{"formula": "Al4TeSe2S", "sg": "P3m1, No. 156", "xc": "PBE0", "calculated widest gap near the Fermi level [eV]": 1.999, "calculated gap between filled and empty levels [eV]": 1.999}